compound	symmetry	functional	Voigt–Reuss–Hill shear modulus [GPa]	polycrystalline Young's modulus (Hill) [GPa]	elastic constant C11 [GPa]	elastic constant C12 [GPa]	elastic constant C13 [GPa]	elastic constant C33 [GPa]
YCuAs2	I4/mmm	SevenNet-l3i5 (machine-learned potential)	40.78	107.2	168.9	63.63	69.23	129.1